At the r2SCAN meta-GGA level, ScMn₂B₆ (Immm) (FM state) shows an atomic volume of 8.7 A^3/atom.
At the MACE-MPA-0 (machine-learned potential) level, Ni₃HgAlGa (Pmmm) (under biaxial strain of +1% in the (001) plane) shows an atomic volume of 13.5 A^3/atom.